r²SCAN gives BiAu₅Ca₆ (Cmmm, orthorhombic) an ε_1 at 633 nm of -9.0 and an Im(ε) at 633 nm of 12.
r²SCAN predicts that GaCu₂La (R3̄m, rhombohedral) has an ε_1 at 633 nm of -7.0 and an Im(ε) at 633 nm of 13.
r²SCAN gives PbPd₆Sc (P4/mmm, tetragonal) an ε_1 at 633 nm of 4.8 and an Im(ε) at 633 nm of 30.
r²SCAN gives Zn₆Pt₂Ir (C2/m, monoclinic) an ε_1 at 633 nm of -5.8 and an Im(ε) at 633 nm of 17.
r²SCAN predicts that Bi₂Pd₄Ca₃ (C2/m, monoclinic) has an ε_1 at 633 nm of -1.8 and an Im(ε) at 633 nm of 17.
r²SCAN gives NiMnLaP₂ (I4̄m2, tetragonal) an ε_1 at 633 nm of 3.8 and an Im(ε) at 633 nm of 17.
r²SCAN gives La2MnCuAs2O2 (P-4m2) an ε_1 at 633 nm of 11 and an Im(ε) at 633 nm of 1.8.
r²SCAN predicts that Cu₃TeS₂ (C2/m, monoclinic) has an ε_1 at 633 nm of -1.8 and an Im(ε) at 633 nm of 8.3.
r²SCAN gives VNiPt2 (Pmmn) an ε_1 at 633 nm of -3.0 and an Im(ε) at 633 nm of 57.
r²SCAN gives CaCoSi3 (Cmmm) an ε_1 at 633 nm of 2.8 and an Im(ε) at 633 nm of 8.7.
r²SCAN gives Al₁₆Pd₉Sr₂ (Immm, orthorhombic) an ε_1 at 633 nm of -8.8 and an Im(ε) at 633 nm of 12.
r²SCAN gives TiTaNbPd (F-43m) an ε_1 at 633 nm of 1.9 and an Im(ε) at 633 nm of 37.